Calculations on I3Li2 (No. 12) with r2SCAN+D4 yield a static dielectric constant of 22.9.
With r2SCAN with independent particles and G0W0's gap, where absorption reaches 1 per μm, we obtain for SrTiO3 (R-3c) (gap: G0W0, wavelength: 193, thickness: 500) (remark: 0.33 eV above the gap) a photon energy at which absorption reaches 1 per μm of 4.01 eV.
Calculations on AgAlK2Sb2 (No. 72) with r2SCAN yield a bulk modulus of 26 GPa.
With r2SCAN+rVV10 with the gap of HSE06, with independent particles, we obtain for InSbSe (No. 6) a highest principal refractive index at 1550 nm of 3.04.
Calculations on As3Nb4Se (No. 187) with r2SCAN+rVV10 yield a formation energy of -0.82 eV per atom.
With r2SCAN, we obtain for CuNi8 (No. 139) a calculated band gap of 0.00 eV.
With r2SCAN, with HSE06's ε∞, we obtain for YMnNbO6 (Cm) a static dielectric constant of 18.6.
Calculations on Ca2Si5N8 (Cc) with r2SCAN yield a mean linear thermal expansion at 300 K in the full quasi-harmonic approximation by r2SCAN of 2.6 10⁻⁶/K and a share of the positive part of the expansion at 300 K that modes with a negative Grüneisen parameter cancel, by r2SCAN of 0.00 %.
With r2SCAN+U+rVV10, we obtain for F11FeO4Sb2 (No. 1) a magnetic moment of 0.00 μB per atom.
With r2SCAN, we obtain for Cs2Cd(SeO3)2 (R-3m) (temperature: 300) a lattice thermal conductivity along c at 300 K by the Boltzmann equation in r2SCAN of 0.80 W/(m K).
With HSE06 with spin-orbit coupling where it matters, we obtain for ZrTeSe2 (Pmn21) (carriers: both) an electron effective mass of 0.28 electron masses.
Calculations on SrLaMnNbO6 (Pc) with HSE06 yield a free path beyond which half of the heat is carried at 300 K by the Boltzmann equation in HSE06 of 34.1 nm and a share of the heat-carrying phonons' scattering that is by four-phonon collisions at 300 K by the Boltzmann equation in HSE06 of 6.9 %.